Computed values

amorphous indium gallium oxide with an atomic In:Ga ratio of 2:1, In atom (bonded to 6 O; to 5 O without the defect; 2.73 Å from the defect) at an O vacancy holding two H (charge +2; as one H on metal and a hydroxyl; the missing O was bonded to 2 In and 2 Ga; nearest metals Ga at 1.9 Å, In at 2.2 Å, In at 2.3 Å, Ga at 3.3 Å and Ga at 3.5 Å) / DFT (r2SCAN) (remark: such values missed their lab check, which had only other elements; a learned potential made the glass; the sign means little, as η is near 1) / ¹¹⁵In quadrupolar coupling constant C_Q -175 MHz / η (EFG) 1
amorphous indium gallium zinc oxide with an atomic ratio of In:Ga:Zn = 2:3:1, In atom (bonded to 5 O at 2.08 to 2.17 Å), defect-free, melt-quenched sample 7 / r²SCAN with semicore states (remark: such values missed their lab check, which had only other elements; a learned potential made the glass; the sign means little, as η is near 1) / ¹¹⁵In quadrupolar coupling constant C_Q 172 MHz